{"formula": "zincblende SiC", "case": "carbon–silicon divacancy (V_C–V_Si), 3C polytype, charge -1, spin 1/2, about Cs symmetry, nucleus: Si with 4 C at 1.83 to 1.91 Å, 1.83 Å from the atom with the most spin, mean of 2 alike", "xc": "DD-PBE0 on HSE06 geometries", "∫(ρ↑ − ρ↓) dV over the atom's Voronoi cell [electrons]": 0.012}
{"formula": "diamond cubic Si", "sg": "Fd-3m", "case": "interstitial Ti, charge +1, spin 3/2, about Td symmetry, nucleus: Si with 4 Si at 2.36 Å, 8.06 Å from the atom with the most spin, mean of 24 alike", "xc": "hybrid DFT (HSE06)", "∫(ρ↑ − ρ↓) dV over the atom's Voronoi cell [electrons]": 0.002}